α-NaFeO2-type SrHfN2 [R-3m]; r2SCAN+rVV10; total magnetic moment per atom 0.00 μB per atom
Ba2TiS4 [Pnma]; r2SCAN meta-GGA; total magnetic moment per atom 0.00 μB per atom
Co2 Cu1 Ge2 [Pmma]; r2SCAN meta-GGA; total magnetic moment per atom 0.18 μB per atom
As1 Se2 Te1 [P1]; r2SCAN+D4; total magnetic moment per atom 0.00 μB per atom
Ag1 Hf1 Nb1 [P4/nmm]; r2SCAN meta-GGA; total magnetic moment per atom 0.00 μB per atom
Sc5O2 [C2/m]; r2SCAN meta-GGA; total magnetic moment per atom 0.00 μB per atom
Hf5 N2 [C2/c]; r2SCAN meta-GGA; total magnetic moment per atom 0.00 μB per atom
As4 La3 Th1 [Cmmm]; r2SCAN meta-GGA; total magnetic moment per atom 0.00 μB per atom
Na1 Ni1 O4 Sb1 [P2/c]; r2SCAN meta-GGA; total magnetic moment per atom 0.00 μB per atom
Rh1 Si2 U1 [Pnma]; r2SCAN meta-GGA; total magnetic moment per atom 0.00 μB per atom
Ge1 Ni2 Zr1 [Pnma]; r2SCAN meta-GGA; total magnetic moment per atom 0.00 μB per atom
Co8 Fe1 [I4/mmm]; r2SCAN meta-GGA; total magnetic moment per atom 1.94 μB per atom
Mo2Si [I4/mcm]; r2SCAN meta-GGA; total magnetic moment per atom 0.00 μB per atom
γ-Y2Si2O7 [P21/c]; r2SCAN meta-GGA; total magnetic moment per atom 0.00 μB per atom
1:2 ordered perovskite Ba3ZnTa2O9; r2SCAN meta-GGA; total magnetic moment per atom 0.00 μB per atom
Nb4 Sn3 [I4/mmm]; r2SCAN meta-GGA; total magnetic moment per atom 0.00 μB per atom
Cr1 Ir1 O4 [Cmmm]; r2SCAN meta-GGA (remark: the magnetic order is undecided); total magnetic moment per atom 0.23 μB per atom
In1 O6 Sb1 Zn2 [R3]; r2SCAN meta-GGA; total magnetic moment per atom 0.00 μB per atom
Ca1 La5 S8 [I-4]; r2SCAN meta-GGA; total magnetic moment per atom 0.00 μB per atom
Hf3 S1 [Cmcm]; r2SCAN meta-GGA; total magnetic moment per atom 0.00 μB per atom
Ag1 In1 O8 Se2 [C2/m]; r2SCAN meta-GGA; total magnetic moment per atom 0.00 μB per atom
Cd3 Cl8 Na2 [R-3m]; r2SCAN meta-GGA; total magnetic moment per atom 0.00 μB per atom
O6 Se2 Sn1 [P21/c]; r2SCAN+rVV10; total magnetic moment per atom 0.00 μB per atom
ordered Cd0.2Zn0.8S [I-4]; r2SCAN meta-GGA; total magnetic moment per atom 0.00 μB per atom